1. low-density non-crystalline InGaZnO4 (mass density 5.24 g/cm³), Ga atom (bonded to 4 O; 3.61 Å from the defect) at an O vacancy (charge 0; the missing O was bonded to 1 Ga and 2 Zn; nearest metals Zn at 1.4 Å, Zn at 1.6 Å, Ga at 1.6 Å, Zn at 3.5 Å and Ga at 3.6 Å): HSE06 on r2SCAN geometries (remark: such values missed their lab check; a learned potential made the glass; the sign means little, as η is near 1) ⁷¹Ga quadrupole coupling C_Q (eQV_zz/h) 20.5 MHz